Computed values

silicon-I, Co at an interstitial site, energetically preferred configuration in each charge state by HSE06 hybrid DFT → isotropic principal value of the elastic dipole (positive if it expands the crystal) (charge +1, Fermi level at the valence band top) 2.7 eV
CsCl-type ruthenium aluminide, Li-for-Al substitution by RPBE (remark: not checked against measurements) → isotropic principal value of the elastic dipole (positive if it expands the crystal) -1.4 eV